Simulation summary

* gaseous TaCl2, name: tantalum dichloride: ωB97M-V without VV10//ωB97X-D3(BJ) (remark: not checked against measurements; a ground state's spin is unsure) mean static electronic polarizability 11.2 Å³
* gaseous NiCl2(OMe2), name: dichloro(dimethyl ether)nickel: ωB97M-V without VV10//ωB97X-D3(BJ) (remark: not checked against measurements) mean static electronic polarizability 12.9 Å³
* gaseous Ru(OMe)3, name: trimethoxoruthenium: ωB97M-V without VV10//ωB97X-D3(BJ) (remark: not checked against measurements) mean static electronic polarizability 14.2 Å³
* gaseous BF3(OMe2), name: (dimethyl ether)trifluoroboron: ωB97M-V without VV10//ωB97X-D3(BJ) (remark: not checked against measurements) mean static electronic polarizability 7.08 Å³
* gaseous SiF2(OH), name: difluoro(hydroxo)silicon: ωB97M-V without VV10//ωB97X-D3(BJ) (remark: not checked against measurements) mean static electronic polarizability 4.76 Å³
* gaseous GeH2(py), name: dihydrido(pyridine)germanium: ωB97M-V without VV10//ωB97X-D3(BJ) (remark: not checked against measurements) mean static electronic polarizability 15.8 Å³
* gaseous HfPh(OMe)3, name: trimethoxo(phenyl)hafnium: ωB97M-V without VV10//ωB97X-D3(BJ) (remark: not checked against measurements) mean static electronic polarizability 24.6 Å³
* gaseous ZrCl4(NHMe2), name: tetrachloro(dimethylamine)zirconium: ωB97M-V without VV10//ωB97X-D3(BJ) (remark: not checked against measurements) mean static electronic polarizability 19.6 Å³
* gaseous GeCl2(C2H4), name: dichloro(ethylene)germanium: ωB97M-V without VV10//ωB97X-D3(BJ) (remark: not checked against measurements) mean static electronic polarizability 13.3 Å³
* gaseous SnCl3(NCO), name: trichloro(isocyanato)tin: ωB97M-V without VV10//ωB97X-D3(BJ) (remark: not checked against measurements) mean static electronic polarizability 14.5 Å³
* gaseous TaOI2, name: diiodooxotantalum: ωB97M-V without VV10//ωB97X-D3(BJ) (remark: not checked against measurements) mean static electronic polarizability 16.7 Å³
* gaseous W(O)H2, name: dihydridooxotungsten: ωB97M-V without VV10//ωB97X-D3(BJ) (remark: not checked against measurements) mean static electronic polarizability 7.11 Å³
* gaseous Nb(NMe2)3, name: tris(dimethylamido)niobium: ωB97M-V without VV10//ωB97X-D3(BJ) (remark: not checked against measurements) mean static electronic polarizability 24.1 Å³
* gaseous GeMe2(OMe)2, name: dimethoxydimethylgermane: ωB97M-V without VV10//ωB97X-D3(BJ) (remark: not checked against measurements) mean static electronic polarizability 13.1 Å³
* gaseous Si(nPr)Cl2, name: dichloro(propyl)silicon: ωB97M-V without VV10//ωB97X-D3(BJ) (remark: not checked against measurements) mean static electronic polarizability 14.2 Å³
* gaseous TaCl4(OCH2CF3), name: tetrachloro(2,2,2-trifluoroethoxo)tantalum: ωB97M-V without VV10//ωB97X-D3(BJ) (remark: not checked against measurements) mean static electronic polarizability 19.7 Å³
* gaseous ZrCl(OH)2, name: chlorodihydroxozirconium: ωB97M-V without VV10//ωB97X-D3(BJ) (remark: not checked against measurements) mean static electronic polarizability 10.4 Å³
* gaseous GeMe(OMe)3, name: trimethoxy(methyl)germane: ωB97M-V without VV10//ωB97X-D3(BJ) (remark: not checked against measurements) mean static electronic polarizability 13.5 Å³
* gaseous InBr3(thf), name: tribromo(tetrahydrofuran)indium: ωB97M-V without VV10//ωB97X-D3(BJ) (remark: not checked against measurements) mean static electronic polarizability 22.4 Å³
* gaseous HfCl(NMe2)2, name: chlorobis(dimethylamido)hafnium: ωB97M-V without VV10//ωB97X-D3(BJ) (remark: not checked against measurements) mean static electronic polarizability 20.2 Å³
* gaseous TaCl5, name: tantalum pentachloride: ωB97M-V without VV10//ωB97X-D3(BJ) (remark: not checked against measurements) mean static electronic polarizability 17.2 Å³
* gaseous SnMe3(OPh), name: trimethyl(phenoxo)tin: ωB97M-V without VV10//ωB97X-D3(BJ) (remark: not checked against measurements) mean static electronic polarizability 22.5 Å³
* gaseous AlPhCl2, name: dichloro(phenyl)aluminium: ωB97M-V without VV10//ωB97X-D3(BJ) (remark: not checked against measurements) mean static electronic polarizability 18.0 Å³
* gaseous AgCl(N2), name: chloro(dinitrogen)silver: ωB97M-V without VV10//ωB97X-D3(BJ) (remark: not checked against measurements) mean static electronic polarizability 8.26 Å³
* gaseous TeHEt, name: ethylhydridotellurium: ωB97M-V without VV10//ωB97X-D3(BJ) (remark: not checked against measurements) mean static electronic polarizability 10.3 Å³
* gaseous Ir(O2CH)3, name: tris(formato)iridium: ωB97M-V without VV10//ωB97X-D3(BJ) (remark: not checked against measurements) mean static electronic polarizability 12.8 Å³
* gaseous RhF(CO)3, name: tricarbonylfluororhodium: ωB97M-V without VV10//ωB97X-D3(BJ) (remark: not checked against measurements) mean static electronic polarizability 11.5 Å³
* gaseous TaCl4, name: tantalum tetrachloride: ωB97M-V without VV10//ωB97X-D3(BJ) (remark: not checked against measurements) mean static electronic polarizability 14.7 Å³
* gaseous HfH4, name: hafnium tetrahydride: ωB97M-V without VV10//ωB97X-D3(BJ) (remark: not checked against measurements) mean static electronic polarizability 7.09 Å³
* gaseous Ca(allyl)2, name: bis(allyl)calcium: ωB97M-V without VV10//ωB97X-D3(BJ) (remark: not checked against measurements) mean static electronic polarizability 16.7 Å³
* gaseous La(SiH3)Cl2, name: dichloro(silyl)lanthanum: ωB97M-V without VV10//ωB97X-D3(BJ) (remark: not checked against measurements) mean static electronic polarizability 17.0 Å³
* gaseous IrI4, name: iridium tetraiodide: ωB97M-V without VV10//ωB97X-D3(BJ) (remark: not checked against measurements) mean static electronic polarizability 29.7 Å³